Calculations on an In atom (neighbours O at 2.12, 2.15, 2.18, 2.21, 2.28 and 2.28 Å; nearest metal Zn at 3.05 Å; 5.17 Å from the defect) at an O vacancy (charge +1; the missing O was bonded to 2 In and 1 Ga; nearest metals In at 1.1 Å, In at 2.4 Å, Ga at 2.9 Å, Ga at 3.3 Å and Zn at 3.7 Å) in a-InGaZnO4 (cooling rate 270 K/ps) with LAK on r²SCAN geometries (remark: not checked against measurements; a learned potential made the glass; the structure isn't a minimum in HSE06; the isotropic part lacks core polarization; this form is never the stable one in HSE06) yield an isotropic ¹¹⁵In hyperfine coupling of 31.7 MHz, a principal ¹¹⁵In hyperfine value (smallest in size) of 30.6 MHz, a principal ¹¹⁵In hyperfine value (middle in size) of 30.8 MHz and a principal ¹¹⁵In hyperfine value (largest in size) of 33.8 MHz.